First-principles data

## Pd4Ni2Si7Ge (Cm)
DFT-PBEsol results
atomic volume: 14.7 Å^3/atom

## MnFe2Ni3 (Amm2), (0 1 0) face, thickness t = 5.2 Å
DFT (LDA) results
remark: doubtful
spin polarisation of the electronic states near the Fermi level: -37.55 %

## PtTe2 (P-3m1), Ti substituting for Pt, 16.7% Ti
DFT (LDA) results
mean density of states in a window of roughly ±0.4 eV centred on EF: 0.515 states/eV per atom
spin polarisation of the electronic states near the Fermi level: 9.65 %
total spin magnetic moment of the cell: 0.334 Bohr magnetons
highest spin magnetic moment among all atomic sites: 0.297 Bohr magnetons

## TiNi4Al5 (P4/mmm), (1 1 0) face, thickness t = 6.0 Å
DFT-PBEsol results
γ_surf: 1.85 J/m2

## Fe5WSi4, (110)-oriented slab, thickness t ≈ 8 Å (ordered-cell indices)
DFT-r2SCAN results
mean density of states in a window of roughly ±0.2 eV centred on EF: 0.601 states/eV per atom

## Sc4C2SbP (P-6m2), arsenic at the antimony position, 1/4 substitution
r2SCAN-L results
remark: doubtful: it includes the strain energy of another functional's geometry
ΔE_sub: -0.08 eV

## ZrNbNiSi2 (C2/m)
DFT-r2SCAN results
atomic volume: 15.0 Å^3/atom

## beta-Li3TaO4 (C2/c), tin at the tantalum position, 1/4 substitution
DFT-PBEsol results
total spin magnetic moment of the cell: 1 Bohr magnetons
highest spin magnetic moment among all atomic sites: 0.242 Bohr magnetons

## Ba2NH (P-3m1), (11-20) surface, 9.6 Å film
DFT-HSE06 results
computed bandgap: 1.18 eV

## FeSi (Pm-3m), Cu substituting for Si, 1 in 16
DFT-PBEsol results
mean density of states in a window of roughly ±0.4 eV centred on EF: 0.342 states/eV per atom

## ScInN2 (R3m), C substituting for N (site 2 of 8), 1 in 24
DFT-r2SCAN results
ΔE_sub: 4.07 eV

## Co6AgCu (C2/m), iridium at the cobalt position (next to 2 Ag, 8 Co and 2 Cu), 1/24 substitution
optB88-vdW results
mean density of states in a window of roughly ±0.4 eV centred on EF: 1.229 states/eV per atom
spin polarisation of the electronic states near the Fermi level: -69.51 %
total spin magnetic moment of the cell: 38.22 Bohr magnetons
highest spin magnetic moment among all atomic sites: 1.676 Bohr magnetons

## La3Ru2Cu4 (C2/m)
r2SCAN+SOC results
computed bandgap: 0.00 eV

## FrMnBr3 (P6_3/mmc)
r2SCAN+rVV10 results
remark: not the ground state
electron effective mass m*: 1.56 m0

## La2Rh2Pd4B (P4/mmm), neutral rhodium vacancy, 36-atom simulation cell
DFT-r2SCAN results
mean density of states in a window of roughly ±0.4 eV centred on EF: 0.181 states/eV per atom

## LaZnAl (C2/m), (110) surface, 7.9 Å film
DFT-r2SCAN results
γ_surf: 1.37 J/m2

## β-BiFeO3 (Pnma), (100) surface, 8.3 Å film
PBEsol+DMFT results
remark: not the ground state
maximum long-time d-shell magnetic moment in the paramagnetic phase: 4.722 Bohr magnetons
largest unscreened (instantaneous) d-shell local moment: 4.748 Bohr magnetons

## Mg2Pt6B (P4/mmm)
DFT-PBEsol results
mean density of states in a window of roughly ±0.4 eV centred on EF: 0.522 states/eV per atom

## Ti2Mo3 (R-3m), (11-20) face, thickness t = 11.0 Å
DFT-PBEsol results
mean density of states in a window of roughly ±0.2 eV centred on EF: 1.039 states/eV per atom

## LiMnF4 (P21/c)
WC results
net magnetization: 0.67 Bohr magnetons per atom

## SnS (Amm2), aluminum at the tin position (4-fold site), 4.17% Al substitution
DFT (LDA) results
mean density of states in a window of roughly ±0.4 eV centred on EF: 0.122 states/eV per atom

## Ba3Zn2P4 (C2/m), (010) surface, 6.5 Å film
DFT-PBEsol results
γ_surf: 0.80 J/m2

## Ge2Si5C (Amm2), oxygen at the carbon position, 1/4 substitution
MS-B86bl results
mean density of states in a window of roughly ±0.4 eV centred on EF: 0.149 states/eV per atom

## Ca2Ir2In (P4/mbm)
DFT-PBEsol results
atomic volume: 21.3 Å^3/atom